Calculated properties

We ran hybrid DFT (HSE06) on Cl_Cu⁰ in bandylite (H4CuBO4Cl) (44-atom cell) and found that its computed max. energy gap near E_F is 1.792 eV and its maximum spin magnetic moment on a single atom is 0.812 μB.
When InSbS3Se in P1 is calculated with SCAN0, the computed band gap is 3.65 eV.
When a neutral In vacancy in YScZnIn in F-43m (32-atom cell, from the pure elements) is calculated with PET-OMat-S (machine-learned potential), the ΔE_f is 1.66 eV.
We ran PET-OMat-S+D3(BJ) (machine-learned potential) on In_Si (site 1 of 2) in orthorhombic SiAs2 in Pbam (1 in 16) and found that its energy of substitution is 0.59 eV.
When V_As⁰ in RuMgAs in Pnma (24-atom cell) is calculated with r2SCAN-L, the N(E) within ~0.4 eV of E_F is 0.468 states/eV per atom.
We ran DFT-PBEsol on Mn_Ta in C14 Co2Ta (1 in 12) and found that its N(E) within ~0.4 eV of E_F is 1.336 states/eV per atom, its spin polarization near the Fermi level is -12.10 %, its total magnetic moment per cell is 14.04 μB and its maximum spin magnetic moment on a single atom is 3.002 μB.
When Ta_Zr in monoclinic Mo2ZrO8 in C2/c (1 in 4) is calculated with HSE12, the computed max. energy gap near E_F is 3.674 eV, the computed HOMO-LUMO energy gap ΔE_HL is 0.073 eV, the total magnetic moment per cell is 1 μB and the maximum spin magnetic moment on a single atom is 0.233 μB.
When Ag_Cd in In2CdO4 in I4_1/amd (1 in 4) is calculated with hybrid DFT (HSE06) (remark: doubtful: the run may have ended in a false, metastable or unconverged electronic or spin state), the computed max. energy gap near E_F is 1.169 eV, the computed HOMO-LUMO energy gap ΔE_HL is 0.000 eV and the maximum spin magnetic moment on a single atom is 0.341 μB.
We ran DFT (r2SCAN) on Cd3MgBa4 in Im-3m and found that its longitudinal sound speed in the polycrystalline material is 2.788 km/s, its transverse acoustic velocity v_T in polycrystalline form is 1.637 km/s and its Debye characteristic temperature from elastic data is 159.6 K.
We ran MACE-MPA-0 (machine-learned potential) on Co2Ge3 (010) in C2/c (7.4 Å film) and found that its surface energy σ is 1.00 J m⁻².
We ran DFT (r2SCAN) on Ir_Mn⁰ in MnIrO4 in I4_1md (24-atom cell) and found that its computed HOMO-LUMO energy gap ΔE_HL is 0.000 eV.
When Pb_In (site 1 of 3) in GaIn6As7 in I-4m2 (1 in 12) is calculated with hybrid DFT (HSE06), the computed HOMO-LUMO energy gap ΔE_HL is 0.000 eV.
When AuAsTe (100) in C2/m (17.2 Å film) is calculated with DFT (r2SCAN), the vacuum work function is 4.46 eV.
We ran PET-OMAD-S (machine-learned potential) on InPd8 (110) in I4/mmm (17.6 Å film) and found that its surface energy σ is 1.76 J m⁻².
We ran DFT (r2SCAN) on Al7CuY2 in P4mm and found that its a-axis lattice constant is 4.142 Å and its c lattice constant is 10.98 Å.
When Al5Co4Ru (101) in P4/mmm (11.2 Å film) is calculated with r2SCAN+rVV10 (remark: doubtful: it includes the strain energy of another functional's geometry), the surface energy σ is 2.90 J m⁻².